Computed values

Q: What does binary-encounter-Bethe (BEB) theory on G0W0 levels//ωB97X-D3(BJ) give for gaseous MgPhCl (name: chloro(phenyl)magnesium) (remark: not checked against measurements)?
A: The total electron-impact ionization cross section at 10 eV is 0.322 Å², the total electron-impact ionization cross section at 12 eV is 1.44 Å², the total electron-impact ionization cross section at 15 eV is 4.27 Å², the total electron-impact ionization cross section at 20 eV is 9.00 Å², the total electron-impact ionization cross section at 30 eV is 15.3 Å² and the total electron-impact ionization cross section at 50 eV is 20.0 Å².